Computed values

Calculations on HgZn3S3Te [R3m] with Stillinger-Weber (force field) yield a lowest optical-branch frequency at the BZ center (negative for an imaginary mode) of 40.91 cm^-1. With vdW-DF-C09, we obtain for ZrRuFePb [F4̄3m] a lowest optical-branch frequency at the BZ center (negative for an imaginary mode) of 168.9 cm^-1. Calculations on Co₂PtAl₃ [P4/mmm] with rev-vdW-DF2 yield a lowest optical-branch frequency at the BZ center (negative for an imaginary mode) of 73.39 cm^-1. Calculations on Ag₂AsPO₆ [C2/m] with PET-MAD-S 1.6 (machine-learned potential) yield a lowest optical-branch frequency at the BZ center (negative for an imaginary mode) of -29.65 cm^-1. With MACE-MPA-0 (machine-learned potential), we obtain for Ba₄Ge₂N₄Br₂ICl [P1] a lowest optical-branch frequency at the BZ center (negative for an imaginary mode) of 32.50 cm^-1. Calculations on WCo₄Al [F4̄3m] with r²SCAN (remark: doubtful) yield a lowest optical-branch frequency at the BZ center (negative for an imaginary mode) of -92.96 cm^-1. Calculations on Fe₆SnGe [P4/mmm] with MACE-MPA-0 (machine-learned potential) yield a lowest optical-branch frequency at the BZ center (negative for an imaginary mode) of 110.5 cm^-1. Calculations on Co₃Pt₅ [P4/mmm] with MACE-MPA-0 (machine-learned potential) yield a lowest optical-branch frequency at the BZ center (negative for an imaginary mode) of 51.71 cm^-1. With r²SCAN, we obtain for Si3As4 [P-43m] (-3% uniaxial strain along [111]) a lowest optical-branch frequency at the BZ center (negative for an imaginary mode) of 101.5 cm^-1. With PET-MAD-S 1.6 (machine-learned potential), we obtain for Mg₄Pd₃Cd [R3̄m] a lowest optical-branch frequency at the BZ center (negative for an imaginary mode) of 70.96 cm^-1. With rev-vdW-DF2, we obtain for Mg2Sc2S3Te2 [P-3m1] a lowest optical-branch frequency at the BZ center (negative for an imaginary mode) of -36.31 cm^-1. Calculations on C12H6Se6 [C2/c] (at 8 GPa) with r²SCAN+D3(BJ) yield a lowest optical-branch frequency at the BZ center (negative for an imaginary mode) of 57.68 cm^-1.